DFT results

1. InMn2Na3Se6 (C2/m, no. 12): r²SCAN worst-axis ρ0λ 91.8 ×10⁻¹⁶ Ω m², spin polarization of the current 100 %
2. AuTi2HfC (P4/mmm, no. 123): r²SCAN G-modulus 118 GPa, Young's modulus 291 GPa, negative ratio of transverse to axial strain 0.23, density 10.4 g/cm3, bulk modulus 180 GPa, universal anisotropy index A^U 0.20
3. PtPd2Mg2Sc5 (P4/mbm, no. 127): r²SCAN mean atoms-in-molecules (AIM) charge on Sc 1.40 e, mean atoms-in-molecules (AIM) charge on Mg 0.63 e, mean atoms-in-molecules (AIM) charge on Pd -2.76 e, mean atoms-in-molecules (AIM) charge on Pt -2.76 e
4. C8H23AgN2O5 (P-1, no. 2): r²SCAN+rVV10 elastic tensor component C44 7.6 GPa, elastic tensor component C55 7.3 GPa, elastic tensor component C66 7.1 GPa, elastic tensor component C14 -2.2 GPa, elastic tensor component C15 2.2 GPa, elastic tensor component C16 -2.4 GPa